With DFT (r2SCAN), we obtain for the (111) facet of MnGaGe [#129] an E_vac − E_F of 4.31 eV.
With DFT (r2SCAN), we obtain for Ti3Zn2N [#213] a bulk modulus of 155 GPa.
With DFT (r2SCAN), we obtain for Na2MgGeTe4 [#121] a bulk modulus of 22 GPa.
With hybrid DFT (HSE06), we obtain for MgZnGe2As4 [#82] a mean atomic volume of 23.8 Å3/atom.